{"compound": "hydroxylated α-cristobalite SiO2(101) (single silanols, 4.9 OH/nm²)", "system": "band of the bend of OH bonded to Si (mixed with the Si-O stretch of OH bonded to Si; 3 modes per cell) at the reacting site after the step O-H* + HfCl4 → O-HfCl3* + HCl, slab model with a cell area of 1.6 nm²", "method": "GGA-PBEsol", "remark": "not checked against measurements; the product may have lower forms; less sure, as it couples to atoms that were held", "infrared band strength per cell for out-of-plane polarisation [km/mol]": 63}
{"compound": "otherwise H-covered Si(001)-2×1", "system": "band of the scissor of SbH2 bonded to Ge (one mode per cell) at the reacting site after the step SbH3(g) → SbH2* + H* (at the two atoms of one dimer (bare Ge and bare Ge)), 2.4 nm² cell", "method": "r2SCAN+rVV10", "remark": "not checked against measurements; this method's intensities are noisy on Si and Ge, and weak ones by twofold or more; the product may have lower forms", "infrared band strength per cell for out-of-plane polarisation [km/mol]": 0.2}
{"compound": "β-Si3N4(0001) with 6.0 NH2 and 6.0 NH per nm²", "system": "band of the antisymmetric N-H stretch of weakly hydrogen-bonded NH2 bonded to Si (2 modes per cell) at the reacting site before the step N-H* + SiMe2(NMe2)2 → N-SiMe(NMe2)2* + CH4, 1.5 nm² cell", "method": "rev-vdW-DF2", "remark": "not checked against measurements", "infrared band strength per cell for out-of-plane polarisation [km/mol]": 7.2}
{"compound": "hydroxylated m-HfO2(-111) (2.3 terminal OH and 2.3 μ-OH per nm²)", "system": "band of the bend of OH bonded to two Hf (mixed with the Hf-O stretch of OH bonded to two Hf; the 4th highest in wavenumber of 5 such; one mode per cell) at the reacting site after the step O-H* + HfCl4 → O-HfCl3* + HCl, slab model with a cell area of 1.3 nm²", "method": "r2SCAN+rVV10", "remark": "not checked against measurements; the product may have lower forms; less sure, as it couples to atoms that were held", "infrared band strength per cell for out-of-plane polarisation [km/mol]": 0.2}
{"compound": "hydroxylated (0001) surface of α-Al2O3 at a bridging OH coverage of 15.3 nm⁻²", "system": "band of the symmetric Al-O stretch of O bonded to two Al and Hf (mixed with the Hf-O stretch of O bonded to two Al and Hf; skeletal bend at Al bonded to six O; one mode per cell) at the reacting site after the step O-H* + Hf(OMe)4 → O-Hf(OMe)3* + MeOH, slab model with a cell area of 1.4 nm²", "method": "rev-vdW-DF2", "remark": "not checked against measurements; the product may have lower forms; less sure, as it couples to atoms that were held", "infrared band strength per cell for out-of-plane polarisation [km/mol]": 130}
{"compound": "dimerized Ge(100) slab (2×1 reconstruction, one terminal H per dimer atom)", "system": "band of the symmetric C-H stretch of CH3 bonded to C (3 modes per cell) at the reacting site after the step Ge-H* + Hf(NEtMe)4 → Ge-Hf(NEtMe)3* + HNEtMe, slab model with a cell area of 1.3 nm²", "method": "rev-vdW-DF2", "remark": "not checked against measurements; the product may have lower forms", "infrared band strength per cell for out-of-plane polarisation [km/mol]": 44}